Calculated properties

Crystal; Symmetry; Method; Result
C22H30MgN4O12; P-1; r²SCAN+rVV10; "mean Bader basin volume (N) 12.8 Å³; mean Bader basin volume (H) 4.7 Å³; mean Bader basin volume (Mg) 4.6 Å³; mean Bader basin volume (C) 8.8 Å³; mean Bader basin volume (O) 17.2 Å³"
La2W2N5; P4/mmm; r2SCAN; "mean Bader basin volume (La) 18.1 Å³; mean Bader basin volume (W) 12.4 Å³; mean Bader basin volume (N) 12.3 Å³"
RbNbBr3Cl3; R3m; r²SCAN+rVV10; "mean Bader basin volume (Rb) 28.0 Å³; mean Bader basin volume (Nb) 11.3 Å³; mean Bader basin volume (Br) 36.5 Å³; mean Bader basin volume (Cl) 32.1 Å³"
FeCr3(PO4)6; P1; r²SCAN+U; "mean Bader basin volume (Fe) 7.2 Å³; mean Bader basin volume (Cr) 6.4 Å³; mean Bader basin volume (P) 2.8 Å³; mean Bader basin volume (O) 15.2 Å³"
La3Pt8Sn3; C2/m; r2SCAN; "mean Bader basin volume (La) 20.7 Å³; mean Bader basin volume (Pt) 22.5 Å³; mean Bader basin volume (Sn) 18.2 Å³"
Rb2CeSc2S6; C2/m; r²SCAN+rVV10; "mean Bader basin volume (Rb) 28.0 Å³; mean Bader basin volume (Ce) 18.1 Å³; mean Bader basin volume (Sc) 10.3 Å³; mean Bader basin volume (S) 32.1 Å³"
Ni2SnTe; P-6m2; r2SCAN; "mean Bader basin volume (Ni) 13.0 Å³; mean Bader basin volume (Sn) 19.7 Å³; mean Bader basin volume (Te) 23.9 Å³"
Mg2Ir; I4/mmm; r2SCAN; "mean Bader basin volume (Mg) 6.1 Å³; mean Bader basin volume (Ir) 37.4 Å³"
Y2Al3Si4; Cmce; r2SCAN; "mean Bader basin volume (Y) 15.4 Å³; mean Bader basin volume (Al) 8.3 Å³; mean Bader basin volume (Si) 27.0 Å³"
Mg3GaAs3; Pnma; r2SCAN; "mean Bader basin volume (Mg) 6.6 Å³; mean Bader basin volume (Ga) 15.6 Å³; mean Bader basin volume (As) 35.2 Å³"
Ba4AuSe3; Pmmm; r²SCAN+rVV10; "mean Bader basin volume (Ba) 28.8 Å³; mean Bader basin volume (Au) 44.4 Å³; mean Bader basin volume (Se) 43.2 Å³"
Ba2Zn2Ga; C2/m; r2SCAN; "mean Bader basin volume (Ba) 31.3 Å³; mean Bader basin volume (Zn) 28.4 Å³; mean Bader basin volume (Ga) 27.6 Å³"
bischofite (MgCl2·6H2O); -; r²SCAN+rVV10; "mean Bader basin volume (Mg) 4.6 Å³; mean Bader basin volume (O) 18.0 Å³; mean Bader basin volume (H) 2.2 Å³; mean Bader basin volume (Cl) 31.1 Å³"
AlSbO4; Cmmm; r2SCAN; "mean Bader basin volume (Al) 3.3 Å³; mean Bader basin volume (Sb) 8.7 Å³; mean Bader basin volume (O) 12.3 Å³"
ScAu6Zn6; Immm; r2SCAN; "mean Bader basin volume (Sc) 11.4 Å³; mean Bader basin volume (Au) 21.7 Å³; mean Bader basin volume (Zn) 11.6 Å³"
C3H7ClFN; P21/c; r²SCAN+rVV10; "mean Bader basin volume (C) 7.8 Å³; mean Bader basin volume (H) 4.7 Å³; mean Bader basin volume (N) 11.0 Å³; mean Bader basin volume (Cl) 32.6 Å³; mean Bader basin volume (F) 14.8 Å³"
CuPtCl5; C2/c; r²SCAN+U+rVV10; "mean Bader basin volume (Cu) 14.1 Å³; mean Bader basin volume (Pt) 15.2 Å³; mean Bader basin volume (Cl) 26.6 Å³"
Hf2Te3; P-1; r²SCAN+rVV10; "mean Bader basin volume (Hf) 15.7 Å³; mean Bader basin volume (Te) 35.4 Å³"
LaPt3In2; Pnma; r2SCAN; "mean Bader basin volume (La) 20.0 Å³; mean Bader basin volume (Pt) 22.5 Å³; mean Bader basin volume (In) 16.9 Å³"
PdV2O6; C2/c; r2SCAN; "mean Bader basin volume (Pd) 15.2 Å³; mean Bader basin volume (V) 7.6 Å³; mean Bader basin volume (O) 15.5 Å³"
YPd3In2; Pnma; r2SCAN; "mean Bader basin volume (Y) 15.4 Å³; mean Bader basin volume (Pd) 20.6 Å³; mean Bader basin volume (In) 18.7 Å³"
Mg2CuGa8; P4/mmm; r2SCAN; "mean Bader basin volume (Mg) 6.2 Å³; mean Bader basin volume (Cu) 14.3 Å³; mean Bader basin volume (Ga) 20.5 Å³"
V4CrRu5; P4/mmm; r2SCAN; "mean Bader basin volume (V) 9.1 Å³; mean Bader basin volume (Cr) 11.4 Å³; mean Bader basin volume (Ru) 17.6 Å³"
LaNi2Pt3; P6/mmm; r2SCAN; "mean Bader basin volume (La) 19.9 Å³; mean Bader basin volume (Ni) 11.7 Å³; mean Bader basin volume (Pt) 19.2 Å³"
Ba2SrZn; P4mm; r2SCAN; "mean Bader basin volume (Ba) 52.2 Å³; mean Bader basin volume (Sr) 34.8 Å³; mean Bader basin volume (Zn) 47.0 Å³"
Zr2V3Si; P63/mmc; r2SCAN; "mean Bader basin volume (Zr) 15.9 Å³; mean Bader basin volume (V) 15.7 Å³; mean Bader basin volume (Si) 21.6 Å³"
Hg3InAsSCl4; P63mc; r²SCAN+rVV10; "mean Bader basin volume (Hg) 27.8 Å³; mean Bader basin volume (In) 16.3 Å³; mean Bader basin volume (As) 26.9 Å³; mean Bader basin volume (S) 26.8 Å³; mean Bader basin volume (Cl) 30.6 Å³"
BaIr4As12; Im-3; r2SCAN; "mean Bader basin volume (Ba) 22.6 Å³; mean Bader basin volume (Ir) 19.2 Å³; mean Bader basin volume (As) 18.6 Å³"
K4VBr6; R-3c; r²SCAN+U+rVV10; "mean Bader basin volume (K) 21.5 Å³; mean Bader basin volume (V) 12.5 Å³; mean Bader basin volume (Br) 39.9 Å³"
C13H10AgF3N4O3S; P-1; r²SCAN+rVV10; "mean Bader basin volume (Ag) 21.0 Å³; mean Bader basin volume (C) 9.4 Å³; mean Bader basin volume (O) 17.8 Å³; mean Bader basin volume (N) 13.8 Å³; mean Bader basin volume (H) 6.2 Å³; mean Bader basin volume (S) 4.8 Å³"
Ca3Ga2Si3O12; Ia-3d; r2SCAN; "mean Bader basin volume (Ca) 10.9 Å³; mean Bader basin volume (Ga) 6.8 Å³; mean Bader basin volume (Si) 2.9 Å³; mean Bader basin volume (O) 13.3 Å³"
YFe4P12; Im-3; r2SCAN; "mean Bader basin volume (Y) 13.7 Å³; mean Bader basin volume (Fe) 10.0 Å³; mean Bader basin volume (P) 15.0 Å³"